Simulation summary

According to r²SCAN, LaKSe$_2$ [R-3m] has a formation energy of -2.11 eV/atom.

According to r²SCAN+rVV10, SnIn$_2$CdAs$_4$ [I-4] has a net magnetic moment of 0.00 μB/atom.

According to py-sc-fermi, on r²SCAN's energies with HSE06's band edges, Ba3Zr2O7 [I4/mmm] has a Fermi level at 700 K, above the valence-band top of 1.20 eV and a log10 of the free holes per cm³ at 700 K of 12.6.

At the r²SCANh level, Ga$_2$MgSiAs$_4$ [I-42m] shows a computed band gap of 1.69 eV.

At the r²SCAN level, OsMoTa$_2$ (110) [Fm-3m] shows a surface energy of 3.21 J/m2.

At the r²SCAN level, In$_3$CuAs$_2$Se$_2$ [P-4m2] shows a shear modulus of 26 GPa and a Young's modulus of 67 GPa.

According to r²SCAN, ZnRh$_3$Mg$_2$ (131) [Cmmm] has a surface energy of 1.75 J/m2.

According to r²SCAN, from the Fermi surface, AlNiNb [Amm2] has a mean plasma frequency of 2.31 eV.

At the r²SCAN+rVV10 level, Zr$_4$PbS$_8$ [R-3m] shows a volume of 24.6 Å³/atom.

According to r²SCAN, the (112) surface of CsHgTl3 [I4mm] (remark: on the Tl side of (112), next to Cs, Hg and Tl) has a barrier to splitting gaseous H2 in r2SCAN of 0.915 eV, a transition-state energy for splitting H2 in r2SCAN of 0.92 eV and an energy of H2's fragments side by side in r2SCAN of 0.45 eV.

According to the study of a defect (r²SCAN, against HSE06's band edges), a Be interstitial in ZnCaSi$_3$O$_8$ [P-1] has a defect's formation energy in mid-gap, under the growth that favours it of 2.04 eV and an interstitial's formation energy in mid-gap, from its element of -0.66 eV.

According to HSE, Ge2As2O7 [C2/c] has a formation energy of -1.43 eV/atom.